## reaction CH2CH* → CH2* + CH* on Si/Ti-terminated C54-TiSi2(131) (axes a < b < c)
r2SCAN+rVV10//rev-vdW-DF2 results
remark: not checked against measurements
energy change of the surface reaction, each species adsorbed on its own: -0.23 eV

## reaction tmm* + O* → CH2C(CH)CH2* + OH* on Mo(111), tmm: trimethylenemethane
RPBE//rev-vdW-DF2 results
remark: not checked against measurements
energy change of the surface reaction, each species adsorbed on its own: 0.52 eV

## decomposition of adsorbed SiFCH₃ to adsorbed CH₃ and adsorbed SiF on the W(110) surface
RPBE//rev-vdW-DF2 results
remark: not checked against measurements
energy change of the surface reaction, each species adsorbed on its own: -0.64 eV

## reaction Ru(dmpd)2* + H* → Ru(dmpd)* + Hdmpd* on Ru(10-15), Hdmpd: 2,4-dimethyl-1,3-pentadiene, dmpd: 2,4-dimethylpentadienyl
RPBE//rev-vdW-DF2 results
remark: this method puts whole depositions too far uphill
energy change of the surface reaction, each species adsorbed on its own: -2.38 eV

## reaction Ir(cod)(Cp)* + O* → Ir(Cp)* + cyclo[CH(O)CH2CH2CHCHCH2CH2CH]* on Ir(211), cod: 1,5-cyclooctadiene
optB88-vdW//rev-vdW-DF2 results
remark: this method puts whole depositions too far uphill
energy change of the surface reaction, each species adsorbed on its own: -2.42 eV

## methylated amorphous SiO₂ with 2.8 × 10¹⁴ Si-CH₃/cm² and 1.4 × 10¹⁴ OH/cm² (SiOCH model), reaction [C2H3O2]* + Ru(dmpd)2 → dmpd* + [C2H3O2]Ru(dmpd) (Ru(dmpd)2 = bis(2,4-dimethylpentadienyl)ruthenium) at a full inhibitor layer of acetic acid (bound by AcOH + OH* → C2H3O2* + H2O; 0.7 per nm²), slab cell with a surface area of 1.45 nm²
r2SCAN+rVV10 results
remark: not checked against measurements; one patch of a glass that a learned potential made; the by-product is still bonded; the slab may have a lower form
E(intermediate with bound byproduct) − E(separated reactants): 1.07 eV

## surface dissociation step C₂H₄(ad) → 2 CH₂(ad) on copper(111)
optB88-vdW//rev-vdW-DF2 results
remark: not checked against measurements
energy change of the surface reaction, each species adsorbed on its own: 1.81 eV

## the reaction CH3OH* → CH3O* + H* on Rh(211)
RPBE//rev-vdW-DF2 results
remark: not checked against measurements
energy change of the surface reaction, each species adsorbed on its own: -0.41 eV

## bare TiN(100), reaction RuCp2 → C10H9Ru* + H* (by C-H scission, with the H going to the surface's N; RuCp2 = bis(cyclopentadienyl)ruthenium) at a full inhibitor layer of acetic acid (bound by AcOH → C2H3O2* + ½ H2; 5.6 per nm²), 1.78 nm² cell
optB88-vdW//r2SCAN+rVV10 results
remark: not checked against measurements; a product has no bond to the surface, and might desorb
ΔE, separated reactants → adsorbed products: 2.33 eV